First-principles data

Task: estimate the HSE06-D3(BJ)//r²SCAN+rVV10 with a ωB97M-V cluster correction result for the etch step H2O2(g) → H2O (near the surface, with no covalent bond to it) + O (on the site's own Si and its neighbour Si), with the surface's Si-Si parted (the first reaction of H2O2 near the Si-Si back bond of (*Si)(*SiH)2Si(OH)) on (110) surface of silicon with every outermost atom terminated by a single hydrogen atom (simulation box with 1.25 nm² in-plane area) (remark: r2SCAN+rVV10 missed its lab check on barriers; another bond may react more easily).
Answer: activation barrier (from the adsorbed state) 1.31 eV, transition-state energy (relative to the separated reactants) 0.97 eV and reverse barrier 6.39 eV

Task: estimate the RPBE//r²SCAN+rVV10 result for the etch step (*O)SiF3 + HF(g) → *OH + SiF4(g) (HF breaking the last Si-O back bond, with a neighbouring group of the surface as the proton's relay; once the site has reacted with 2 HF) on amorphous SiO2 with 1.4 free OH per nm² (at the Si that starts bonded to F at 1.56, F at 1.57, F at 1.58 and O at 1.59 Å, whose 1.59 Å bond breaks, 1.45 nm² cell) (remark: r2SCAN+rVV10 missed its lab check on barriers; a lower path may exist; one patch of a glass that a learned potential made; one site of one small amorphous model; the surface is metastable, as it has a lower form).
Answer: activation barrier (from the adsorbed state) 2.01 eV, transition-state energy (relative to the separated reactants) 1.79 eV and reverse barrier (from the adsorbed products) 1.84 eV